We ran DFT (r2SCAN) on intermetallic Hf2Nb9Tc [Pmm2] and found that its electrical resistivity due to phonon scattering at 300 K in the direction of highest conductivity, calculated with r²SCAN is 32.28 μΩ cm, its ρ_max/ρ_min over crystal directions in r2SCAN is 2.57, its phonon-limited resistivity at 77 K from the Ziman formula (r2SCAN) is 8.59 μΩ cm, its r2SCAN phonon-limited TCR at 300 K is 0.354 % per K, its τ_Drude (300 K, r2SCAN) is 3.6 fs and its Drude plasma frequency calculated with r2SCAN is 5.30 eV.

When pyrochlore Lu2V2O7 [Fd-3m] (temperature: 300) is calculated with Boltzmann equation in the hybrid HSE06, the HSE06-BTE average phonon linewidth normalized by frequency at 300 K is 16.91 %.

We ran DFT (r2SCAN) on AsPtSb [P2_13] and found that its total magnetic moment per atom is 0.00 μ_B/atom.

We ran r2SCAN+U on KNaNi2O4 [P21/c] and found that its ρ is 4.71 g/cm3 and its energy relative to competing phases is 41 meV/atom.

We ran DFT (r2SCAN) on the dysprosium nickel silicide DyNiSi [Pnma] and found that its electrical resistivity due to phonon scattering at 300 K in the direction of highest conductivity, calculated with r²SCAN is 31.86 μΩ cm, its ρ_max/ρ_min over crystal directions in r2SCAN is 2.31, its resistivity due to phonon scattering at 77 K, calculated with Ziman's formula is 8.06 μΩ cm, its r2SCAN phonon-limited TCR at 300 K is 0.363 % per K, its τ_Drude (300 K, r2SCAN) is 8.3 fs and its Drude plasma frequency calculated with r2SCAN is 3.44 eV.

We ran DFT (r2SCAN) on GeS2Zn2 [Imm2] and found that its V/N is 20.3 Å3/atom.

When Cu2ZnBr4 [I-42m] is calculated with r2SCAN+rVV10, the ρ is 4.96 g/cm3, the energy relative to competing phases is 25 meV/atom and the crystal binding energy relative to isolated atoms is 2.88 eV per atom.

We ran hybrid DFT (HSE06) on the scandium niobium oxide ScNb3O6 [P6_322] and found that its calculated band gap is 1.93 eV.

We ran r2SCAN+rVV10 on a (012) slab of platinum telluride PtTe8 [Fmmm] and found that its vacuum work function is 4.73 eV.

We ran DFT (r2SCAN) on intermetallic Co4RhIr [P4/mmm] and found that its energy of the lowest non-ferromagnetic order relative to the ferromagnetic state is 115 meV per magnetic atom.

When Ba7Be4O26PbTi7 [Cm] is calculated with DFT (r2SCAN), the E_f is -3.19 eV per atom.

We ran r2SCAN+U on the gadolinium nickel oxide GdNi2O5 [Pbam] and found that its V/N is 10.6 Å3/atom.